Formula & Symmetry & Theory & Volume, as a learned potential alone relaxes it [Å³ per atom] & Formation energy, as a learned potential alone relaxes it [eV per atom] & Energy above rivals, as a learned potential alone relaxes it [meV per atom] \\
\hline
Ca₆PdPb & Immm & a learned potential, which relaxed it where DFT didn't & 33.11 & -0.383 & 59 \\